First-principles data

KNb4O6 (space group P4/mmm), r2SCAN-relaxed structure; r2SCAN + spin-orbit coupling; Fermi velocity averaged over the Fermi surface: 4.87 ×10⁵ m/s
CdPd3O4 (space group Pm-3n), r2SCAN-relaxed structure; r2SCAN (remark: it has a gap, or nearly one, in some functional, so may be no metal); Fermi velocity averaged over the Fermi surface: 2.04 ×10⁵ m/s